Simulation summary

crystal & space group & method & bulk modulus B [GPa] \\
\hline
Cu(BF4)F & P4/n & r2SCAN+U+rVV10 & 55 \\
tetragonal GaNi8Co7 & I4/mmm & r2SCAN meta-GGA & 212 \\
tetragonal AlRh4Sc2Y & P4/mmm & r2SCAN meta-GGA & 151 \\
tetragonal MoWO4 & I41md & r2SCAN+U & 230 \\
hexagonal Nb3TaN4 & P-6m2 & r2SCAN meta-GGA & 339 \\
monoclinic RuYPb2O6 & C2/m & r2SCAN meta-GGA & 142 \\
monoclinic Co4SiP3 & Pm & r2SCAN meta-GGA & 209 \\
Ba2CeO4 & P-62m & r2SCAN meta-GGA & 93 \\
tetragonal InPS4 & I-4 & DFT-LDA & 28 \\
tetragonal SnZnNa2O4 & I-4 & r2SCAN+rVV10 & 57 \\
orthorhombic TiPbBa2O6 & Pmc21 & r2SCAN meta-GGA & 112 \\
cubic Pb2Ag3Ge3As6 & I-43m & r2SCAN meta-GGA & 59 \\
trigonal AlGe2Si2As & P3m1 & r2SCAN meta-GGA & 80 \\
orthorhombic Ru4ThAs10P2 & Pmmm & r2SCAN meta-GGA & 144 \\
Y4Sb3O12(AsO4) & C2 & r2SCAN meta-GGA & 147 \\
monoclinic Sc2YbBa2S6 & C2/c & r2SCAN meta-GGA & 52 \\